Formula  Symmetry  Method  Result
marcasite-type CoTe<sub>2</sub>  -  DFT (r2SCAN)  magnetic moment at the Co site 1.17 μ_B; magnetic moment at the Te site -0.04 μ_B
CrNi<sub>7</sub>  P-6m2, hexagonal  DFT (r2SCAN)  magnetic moment at the Cr site 2.64 μ_B
Y<sub>2</sub>FeNi<sub>9</sub>  Cmmm, orthorhombic  DFT (r2SCAN)  magnetic moment at the Y site -0.11 μ_B; magnetic moment at the Fe site 2.98 μ_B
Y<sub>4</sub>SnBi<sub>2</sub>  I-42d, tetragonal  r2SCAN+rVV10  magnetic moment at the Y site 0.25 μ_B; magnetic moment at the Sn site -0.07 μ_B; magnetic moment at the Bi site -0.05 μ_B